DFT results

ωB97X-D3(BJ) predicts that gaseous SeMe(OtBu)⁻ (doublet, anion of: (tert-butoxo)(methyl)selenium) has a center-to-ligand Se-C separation of 1.940 Å, a Se–O distance of 2.450 Å and a bond angle ∠(C–Se–O) of 80 degrees.